First-principles data

compound & space group & case & theory & remark & formation energy [eV] \\
\hline
HfMoN2 & P-6m2 & neutral N vacancy (next to 2 Hf and 3 Mo), 32-atom cell, from the pure elements & PET-MAD-S 1.6 (machine-learned potential) & - & 1.77 \\
MoSiC2 & No. 186 & v_{Mo}× center, 32-atom supercell, referenced to the pure elements & DFT (LDA) & doubtful: it includes the strain energy of another functional's geometry & 3.02 \\
Al2PAs & R3m & neutral Al vacancy (next to 3 As and 1 P), under +1% of biaxial strain in the (0001) plane ({111} on the underlying cubic axes), 64-atom cell, from the pure elements & SevenNet-0 (machine-learned potential) & - & 2.64 \\
Cu2Na2TeO6 & No. 12 & H_{i}× center, 33-atom supercell, referenced to the pure elements & PET-OMat-S (machine-learned potential) & - & -0.43 \\